Calculated properties

| Compound | System | Functional | Remark | Result |
|---|---|---|---|---|
| gaseous AsF2Br | name: bromodifluoroarsine | binary-encounter-Bethe (BEB) theory on G0W0 levels//ωB97X-D3(BJ) | this method missed its lab check | total electron ionization (EI) cross-section maximum 9.33 Å² |
| elementary step MoF6* + B* ⟶ MoF5* + BF* on B-precovered Mo(321) at 16.2 B per nm² | slab cell with a surface area of 1.11 nm² | harmonic transition-state theory on r²SCAN+rVV10//rev-vdW-DF2 | the same calculation in rev-vdW-DF2 missed its lab check on clean surfaces' barriers; the search may have missed a lower arrangement of the layer; may be too fast, as any rise to the separated fragments isn't counted | log10 of the forward reaction rate per site in s⁻¹ at unit coverages and 200 °C -0.1; log10 of the forward reaction rate per site in s⁻¹ at unit coverages and 300 °C 2.2; log10 of the forward reaction rate per site in s⁻¹ at unit coverages and 400 °C 3.9 |